According to r2SCAN with semicore states, an O atom (bonded to 1 In and 2 Ga at 1.86 to 2.12 Å) in a-In–Ga–Zn–O with cation ratio In:Ga:Zn = 2:3:1 (defect-free, quenched sample 8) (remark: such values missed their lab check; a learned potential made the glass) has a ¹⁷O quadrupole coupling constant (C_Q) of 5.83 MHz. At the r2SCAN level, an O atom (bonded to 3 In and 1 Ga; 2.26 Å from the defect) at interstitial H (charge -1; as a hydroxyl; nearest metals In at 2.4 Å, Ga at 2.6 Å, In at 2.6 Å, In at 2.7 Å and In at 2.8 Å) in amorphous In-Ga oxide (In:Ga = 3:1) (remark: such values missed their lab check; a learned potential made the glass; it may ionize in a larger cell; metals trap two of the electrons, and in HSE06 such forms are almost never as stable as charge +1) shows a ¹⁷O quadrupole coupling constant (C_Q) of -1.45 MHz and a quadrupolar asymmetry parameter η$_{Q}$ of 0.81. According to HSE06 on r2SCAN geometries, an O atom (bonded to 3 In and 1 Zn; 3.59 Å from the defect) at an O vacancy (charge +2; the missing O was bonded to 1 Ga and 3 Zn; nearest metals Zn at 2.4 Å, Zn at 2.5 Å, Zn at 2.6 Å, Ga at 2.7 Å and In at 3.1 Å) in a-In–Ga–Zn–O with cation ratio In:Ga:Zn = 3:2:1 (remark: such values missed their lab check; a learned potential made the glass) has a ¹⁷O quadrupole coupling constant (C_Q) of 2.46 MHz. At the r2SCAN with semicore states level, an O atom (bonded to 3 Ga at 1.86 to 1.90 Å) in amorphous GaZnO_x (Ga/Zn = 5/1) (defect-free, quenched sample 5) (remark: such values missed their lab check; a learned potential made the glass) shows a ¹⁷O quadrupole coupling constant (C_Q) of 6.25 MHz. According to r2SCAN, an O atom (bonded to 2 Ga and 2 Zn; 2.48 Å from the defect) at an O vacancy (charge 0; the missing O was bonded to 1 Ga and 2 Zn; nearest metals Ga at 1.5 Å, Zn at 1.8 Å, Zn at 2.1 Å, Ga at 2.8 Å and Ga at 3.3 Å) in amorphous GaZnO_x (Ga/Zn = 1/1) (remark: such values missed their lab check; a learned potential made the glass) has a ¹⁷O quadrupole coupling constant (C_Q) of 1.80 MHz and a quadrupolar asymmetry parameter η$_{Q}$ of 0.58. At the r2SCAN with semicore states level, an O atom (bonded to 3 In and 1 Zn at 1.98 to 2.45 Å) in amorphous InZnO_x (In/Zn = 1/1) (defect-free, quenched sample 5) (remark: such values missed their lab check; a learned potential made the glass; the sign means little, as η is near 1) shows a ¹⁷O quadrupole coupling constant (C_Q) of -2.14 MHz. At the r2SCAN level, an O atom (bonded to 4 In; to 4 In and 1 Zn without the defect; 3.99 Å from the defect) at an O vacancy with one H 2.1 Å away (charge -1; as H on metal; the missing O was bonded to 1 Ga and 3 Zn; the metals nearest to the vacant site are Ga at 1.7 Å, Zn at 1.8 Å, Zn at 2.0 Å, Zn at 2.6 Å and Zn at 2.7 Å) in InGaZnO$_{4}$ quenched into the amorphous state at 270 K ps⁻¹ (remark: such values missed their lab check; a learned potential made the glass; it may ionize in a larger cell; metals trap two of the electrons, and in HSE06 such forms are almost never as stable as charge +1; includes a lasting rearrangement of the glass) shows a ¹⁷O quadrupole coupling constant (C_Q) of 5.03 MHz and a quadrupolar asymmetry parameter η$_{Q}$ of 0.18. According to LAK on r2SCAN geometries, an O atom (bonded to 1 In and 3 Ga; to 1 In and 2 Ga without the defect; 3.81 Å from the defect) at an O vacancy holding one H (charge +1; as H on metal; the missing O was bonded to 1 In and 2 Ga; nearest metals Ga at 1.9 Å, In at 2.2 Å, Ga at 2.3 Å, Ga at 3.1 Å and Ga at 3.7 Å) in amorphous InGaO_x (In/Ga = 1/2) (remark: such values missed their lab check; a learned potential made the glass) has a ¹⁷O quadrupole coupling constant (C_Q) of 2.57 MHz. According to LAK on r2SCAN geometries, an O atom (bonded to 1 Ga and 4 Zn; 2.95 Å from the defect) at an O vacancy (charge +2; the missing O was bonded to 1 In, 1 Ga and 2 Zn; nearest metals Zn at 2.1 Å, Zn at 2.3 Å, In at 2.4 Å, Ga at 2.4 Å and Zn at 3.3 Å) in amorphous In-Ga-Zn oxide (In:Ga:Zn = 2:1:3) (remark: such values missed their lab check; a learned potential made the glass) has a ¹⁷O quadrupole coupling constant (C_Q) of 1.29 MHz. At the r2SCAN with semicore states level, an O atom (bonded to 4 In at 2.17 to 2.29 Å) in amorphous InGaO_x (In/Ga = 2/1) (defect-free, quenched sample 7) (remark: such values missed their lab check; a learned potential made the glass) shows a ¹⁷O quadrupole coupling constant (C_Q) of -2.12 MHz. According to LAK on r2SCAN geometries, an O atom (bonded to 4 Zn; 3.06 Å from the defect) at interstitial H (charge -1; as H on metal; nearest metals Zn at 1.6 Å, Zn at 1.7 Å, Zn at 2.7 Å, In at 2.9 Å and Zn at 3.2 Å) in amorphous InZnO_x (In/Zn = 1/3) (remark: such values missed their lab check; a learned potential made the glass; usually not the lowest form at this charge; includes a lasting rearrangement of the glass; the sign means little, as η is near 1) has a ¹⁷O quadrupole coupling constant (C_Q) of 1.26 MHz. At the LAK on r2SCAN geometries level, an O atom (bonded to 2 In and 1 Zn; 3.94 Å from the defect) at interstitial H (charge +1; as a hydroxyl; nearest metals In at 2.7 Å, In at 2.8 Å, Zn at 2.8 Å, In at 2.9 Å and In at 3.1 Å) in amorphous InZnO_x (In/Zn = 2/1) (remark: such values missed their lab check; a learned potential made the glass) shows a ¹⁷O quadrupole coupling constant (C_Q) of 3.81 MHz. At the HSE06 on r2SCAN geometries level, an O atom (bonded to 1 In, 1 Ga and 1 Zn; 2.73 Å from the defect) at an O vacancy (charge 0; the missing O was bonded to 3 In and 1 Ga; nearest metals In at 1.9 Å, In at 2.1 Å, In at 2.3 Å, Ga at 2.9 Å and Zn at 3.3 Å) in a-In–Ga–Zn–O with cation ratio In:Ga:Zn = 3:1:2 (remark: such values missed their lab check; a learned potential made the glass) shows a ¹⁷O quadrupole coupling constant (C_Q) of 4.43 MHz. At the LAK on r2SCAN geometries level, an O atom (bonded to 4 Zn; 3.84 Å from the defect) at an O vacancy with one H 3.8 Å away (charge -1; as H on metal; the missing O was bonded to 2 Ga and 1 Zn; the metals nearest to the vacant site are Zn at 1.7 Å, Ga at 1.8 Å, Zn at 2.1 Å, Zn at 2.4 Å and Zn at 2.8 Å) in amorphous GaZnO_x (Ga/Zn = 1/2) (remark: such values missed their lab check; a learned potential made the glass; metals trap two of the electrons, and in HSE06 such forms are almost never as stable as charge +1) shows a ¹⁷O quadrupole coupling constant (C_Q) of -1.80 MHz. According to LAK on r2SCAN geometries, an O atom (bonded to 3 In and 1 Zn at 2.00 to 2.22 Å) in amorphous In-Ga-Zn oxide (In:Ga:Zn = 5:1:3) (defect-free, quenched sample 6) (remark: such values missed their lab check; a learned potential made the glass) has a ¹⁷O quadrupole coupling constant (C_Q) of 4.24 MHz. According to LAK on r2SCAN geometries, an O atom (bonded to 2 In and 1 Ga at 1.86 to 2.24 Å) in a-In–Ga–Zn–O with cation ratio In:Ga:Zn = 3:1:1 (defect-free, quenched sample 6) (remark: such values missed their lab check; a learned potential made the glass) has a ¹⁷O quadrupole coupling constant (C_Q) of 2.39 MHz.